Crystal, System, Method, Remark, QCC C_Q for In-115 [MHz]
amorphous InGaZnO4 of low density (4.75 g/cm³), "In atom (bonded to 6 O; 2.81 Å from the defect) at interstitial H (charge -1; as a hydroxyl; nearest metals Zn at 2.4 Å, In at 2.7 Å, In at 2.8 Å, Zn at 2.9 Å and In at 2.9 Å)", LAK on r2SCAN geometries, "such values missed their lab check, which had only other elements; a learned potential made the glass; metals trap two of the electrons, and in HSE06 such forms are almost never as stable as charge +1; includes a lasting rearrangement of the glass", 44